SrO$_4$Cl$_2$ (space group Ccce) / HSE06+D3 / calculated band-gap energy 4.37 eV